Simulation summary

## Co4VZr (space group F-43m)
r²SCAN results
average Bader volume of Zr: 13.1 Å3
average Bader volume of V: 12.0 Å3
average Bader volume of Co: 13.3 Å3

## ordered PbSe0.2S0.8 (space group C2/m)
r2SCAN+rVV10 results
average Bader volume of Pb: 24.6 Å3
average Bader volume of Se: 31.4 Å3
average Bader volume of S: 28.3 Å3

## B1 BiLa
r2SCAN+rVV10 results
average Bader volume of La: 25.2 Å3
average Bader volume of Bi: 47.5 Å3

## AsS3Te3Y8 (space group R-3m)
r2SCAN+rVV10 results
average Bader volume of Y: 19.0 Å3
average Bader volume of As: 32.4 Å3
average Bader volume of Te: 40.1 Å3
average Bader volume of S: 28.3 Å3

## ordered Hf0.25Ti0.75Zn2 (space group P3m1)
r²SCAN results
average Bader volume of Hf: 16.3 Å3
average Bader volume of Ti: 12.9 Å3
average Bader volume of Zn: 15.8 Å3

## C12H16Te2 (space group P21)
r2SCAN+rVV10 results
average Bader volume of C: 11.1 Å3
average Bader volume of H: 6.6 Å3
average Bader volume of Te: 34.3 Å3

## Li3S8Sc3Zr (space group R-3m)
r²SCAN results
average Bader volume of Li: 3.8 Å3
average Bader volume of Sc: 10.0 Å3
average Bader volume of Zr: 12.1 Å3
average Bader volume of S: 29.4 Å3

## C-type Ce2O3
r2SCAN+U results
average Bader volume of Ce: 19.3 Å3
average Bader volume of O: 16.6 Å3

## C6H12CoN8O8 (space group P-1)
r2SCAN+rVV10 results
average Bader volume of Co: 8.8 Å3
average Bader volume of C: 9.1 Å3
average Bader volume of O: 17.2 Å3
average Bader volume of N: 13.1 Å3
average Bader volume of H: 3.0 Å3

## AlRu2Sb (space group Fm-3m)
r²SCAN results
average Bader volume of Ru: 18.9 Å3
average Bader volume of Al: 5.9 Å3
average Bader volume of Sb: 15.9 Å3

## Ge2Pd2Sr (space group I4/mmm)
r²SCAN results
average Bader volume of Sr: 18.2 Å3
average Bader volume of Pd: 20.8 Å3
average Bader volume of Ge: 19.9 Å3

## La2PbSb (space group Cmcm)
r2SCAN+rVV10 results
average Bader volume of La: 25.6 Å3
average Bader volume of Pb: 39.7 Å3
average Bader volume of Sb: 45.5 Å3